| formula | system | method | remark | total in-plane IR intensity per cell (both components added) [km/mol] |
|---|---|---|---|---|
| α-cristobalite SiO2(101) surface with 4.9 single silanol groups per nm² | band of the symmetric Si-C stretch of CH3 bonded to Si (mixed with the Si-N stretch of N bonded to two C and Si; one mode per cell) at the reacting site after the step O-H* + SiMe2(NMe2)2 → O-SiMe2(NMe2)* + HNMe2, slab model with a cell area of 1.6 nm² | PBEsol | not checked against measurements; the product may have lower forms; less sure, as it couples to atoms that were held; rough, from few k-points | 40 |
| otherwise hydrogen-terminated Si(110) surface | band of the Si-N stretch of NH2 bonded to Si (mixed with the motion of the slab's own bonds; one mode per cell) at the reacting site after the step NH3(g) → NH2* + H* (at two bonded surface atoms (bare Si and bare Si)), slab model with a cell area of 1.3 nm² | PBEsol | not checked against measurements; the product may have lower forms; rough, from few k-points | 52 |